Calculated properties

SnS [Imm2], +2% uniaxial strain along [001] by vdW-DF3-opt1 -> energy relative to the unstrained cell 1.733 meV/atom, uniaxial stress, positive in tension 1.174 GPa
Fe2PtAu3Ir2 [No. 47], ε_biax = -1.6% in the (010) plane by MACE-MPA-0 (machine-learned potential) -> energy relative to the unstrained cell 5.667 meV/atom, mean in-plane stress, positive in tension -3.863 GPa
orthorhombic AgCNS, +3% biaxial strain parallel to (001), zero out-of-plane strain by PET-OMat-S (machine-learned potential) -> energy relative to the unstrained cell 3.239 meV/atom, mean in-plane stress, positive in tension 0.860 GPa
Al3N2As [No. 119], ε_biax = +0.75% in the (001) plane by PET-OMAD-S (machine-learned potential) -> energy relative to the unstrained cell 0.673 meV/atom, mean in-plane stress, positive in tension 1.052 GPa
B1 cadmium(II) oxide, [001] axis strained uniaxially by +1.5% by GGA-PBEsol -> energy relative to the unstrained cell 1.086 meV/atom, uniaxial stress, positive in tension 1.996 GPa
VWCN [No. 156], [1-100] axis strained uniaxially by -0.8% by MACE-MPA-0 (machine-learned potential) -> energy relative to the unstrained cell 0.570 meV/atom, uniaxial stress, positive in tension -2.378 GPa
Sr6AsP2At3 [C2/m], +1% uniaxial strain along [100] by GGA-PBEsol -> energy relative to the unstrained cell 0.502 meV/atom, uniaxial stress, positive in tension 0.486 GPa
HfTiRh6 [No. 123], +2.4% biaxial strain parallel to (001), zero out-of-plane strain by PET-MAD-S 1.6 (machine-learned potential) -> energy relative to the unstrained cell 24.82 meV/atom, mean in-plane stress, positive in tension 10.93 GPa
La3NbO7 [No. 63], under +2.4% shear between [001] and [100] by SevenNet-l3i5 (machine-learned potential) -> energy relative to the unstrained cell 2.131 meV/atom, shear stress 1.858 GPa
TiNbN2 [No. 123], ε_biax = +1.6% in the (001) plane by LDA (remark: doubtful) -> energy relative to the unstrained cell 11.48 meV/atom
cadmium tin diphosphide chalcopyrite, under +1.8% shear between [110] and [001] by PET-OMat-S (machine-learned potential) -> energy relative to the unstrained cell 1.102 meV/atom, shear stress 0.743 GPa
D019 WIr3 [No. 194], ε_biax = +0.8% in the (11-20) plane by MACE-MPA-0 (machine-learned potential) -> energy relative to the unstrained cell 4.804 meV/atom, mean in-plane stress, positive in tension 6.467 GPa